Q: What does HSE06 give for substitutional Pd on the Pt site (site 1 of 2) in FePt₃ [P4/mmm] (1/24 substitution)?
A: The DOS within ~0.4 eV of EF is 0.477 states/eV per atom, the net spin magnetic moment per cell is 0.000 μB and the maximum atom-resolved spin moment is 3.903 μB.

Task: estimate the GGA-PBEsol result for GdPdIn [P31m].
Answer: DOS within ~0.4 eV of EF 0.766 states/eV per atom, spin polarisation in the vicinity of the Fermi level -17.08 % and maximum atom-resolved spin moment 7.026 μB